Q: What does DFT-PBE give for Y4CdAs4S in R3m, rhombohedral?
A: The lowest zone-center optical phonon frequency (negative if imaginary) is 18.74 cm-1.

Task: estimate the GFN1-xTB (tight binding) result for NbWS4 in P-6m2, hexagonal ((0001)-plane biaxial strain: -0.5%).
Answer: lowest zone-center optical phonon frequency (negative if imaginary) 13.30 cm-1

Q: What does MACE-MPA-0 (machine-learned potential) give for Si3GeSn2 in Imm2, orthorhombic?
A: The lowest zone-center optical phonon frequency (negative if imaginary) is 51.76 cm-1.

Q: What does SevenNet-0 (machine-learned potential) give for Zn4SSeTe2 in Pm, monoclinic?
A: The lowest zone-center optical phonon frequency (negative if imaginary) is 36.69 cm-1.

Task: estimate the DFT-PBE result for GaAlP2 in P-4m2, tetragonal.
Answer: lowest zone-center optical phonon frequency (negative if imaginary) 122.2 cm-1 and ⟨ε_∞⟩ 9.337

Task: estimate the DFT-PBE result for NaLaSn2O6 in P4/mmm.
Answer: lowest zone-center optical phonon frequency (negative if imaginary) -78.74 cm-1

Task: estimate the SevenNet-l3i5 (machine-learned potential) result for Cu2ScN2I in I-4m2, tetragonal.
Answer: lowest zone-center optical phonon frequency (negative if imaginary) 52.72 cm-1

Task: estimate the DFT (LDA) result for YScAlN3 in P3m1, trigonal (-2.4% [1-100] uniaxial strain).
Answer: lowest zone-center optical phonon frequency (negative if imaginary) 146.2 cm-1